First-principles data

compound; system; method; remark; result
elementary step CH3NHC* + * → CH3NC* + H* on Co(0001); -; r2SCAN+rVV10//rev-vdW-DF2; the same calculation in rev-vdW-DF2 missed its lab check; transition-state energy relative to the adsorbed reactant 1.14 eV
the reaction COOH* → CO* + OH* on Si-terminated PtSi(011) (axes b < a < c); -; rev-vdW-DF2; this method missed its lab check; transition-state energy relative to the adsorbed reactant 0.62 eV
the reaction SiCl3I* → SiCl3* + I* on Si-terminated MnP-type RhSi(011) (axes b < a < c); -; RPBE//rev-vdW-DF2; "only an estimate, as no saddle converged; the reactant is unbound in this method, so this means little"; transition-state energy relative to the adsorbed reactant 0.44 eV
CH3C(C)CH3* → CH3C(C)CH2* + H* on the Al-terminated Al3Ti(110) surface; -; RPBE//rev-vdW-DF2; -; transition-state energy relative to the adsorbed reactant 1.23 eV
dissociation of adsorbed CH3CH2CH2 into adsorbed CH3CH2CH and H on the Co/Si-terminated CoSi(100) surface; -; rev-vdW-DF2; this method missed its lab check; transition-state energy relative to the adsorbed reactant 0.58 eV
the reaction CH2CHCH* → CHCHCH* + H* on Si-terminated TaSi2(10-12); -; RPBE//rev-vdW-DF2; -; transition-state energy relative to the adsorbed reactant 0.74 eV
Al(C2H5)3I* dissociation to Al(C2H5)3* + I* on the (110) face of the γ phase of TiAl, Al-terminated; -; RPBE//rev-vdW-DF2; "only an estimate, as no saddle converged; further bonds break past the saddle"; transition-state energy relative to the adsorbed reactant 0.45 eV
reaction Si3H8* → SiH3SiHSiH3* + H* on Ru/Si-terminated CsCl-type RuSi(110); -; r2SCAN+rVV10//rev-vdW-DF2; "the same calculation in rev-vdW-DF2 missed its lab check; an adsorbate has partly split; the surface itself rearranges; it probably has a faster way to split"; transition-state energy relative to the adsorbed reactant 0.69 eV
SiIOCH3* → SiOCH3* + I* on the Si-terminated NbSi2(10-12) surface; -; RPBE//rev-vdW-DF2; "the surface itself rearranges; the top lies below the separated reactants or products"; transition-state energy relative to the adsorbed reactant -0.08 eV
reaction Ta((CH3)3CN)(N(CH3)2)2(NH)* → Ta((CH3)3CN)(N(CH3)2)2N* + H* on N-terminated ε-TaN(10-11); -; r2SCAN+rVV10//rev-vdW-DF2; the same calculation in rev-vdW-DF2 missed its lab check; transition-state energy relative to the adsorbed reactant 0.90 eV
elementary step SiH3N(CH3)2* + * → SiH2N(CH3)2* + H* on Mo(111); -; RPBE//rev-vdW-DF2; it probably has a faster way to split; "transition-state energy relative to the adsorbed reactant 0.02 eV; E_TS relative to the gas-phase reactant -1.15 eV"
reaction dmap* → CH3N(CH2)CH2CH(CH3)O* + H* on Ni-terminated δ-Ni2Si(100) (axes b < a < c); dmap: 1-dimethylamino-2-propoxide; RPBE//rev-vdW-DF2; -; transition-state energy relative to the adsorbed reactant 1.17 eV